Computed values

Crystal; Case; Theory; Remark; Optical effective mass along a (undoped host with as many electrons in rigid bands) [m_e]; Optical effective mass along b (undoped host with as many electrons in rigid bands) [m_e]; Optical effective mass along c (undoped host with as many electrons in rigid bands) [m_e]
MgZnO2 (Pmc21) with Ga on 3.12% of the Mg sites (6.6×10²⁰ cm⁻³); ordered alloy, periodic array of neutral dopants, at the undoped r2SCAN lattice, no spin-orbit coupling; LAK on r2SCAN geometries; the same calculation in HSE06 missed its lab check; 0.432; 0.449; 0.442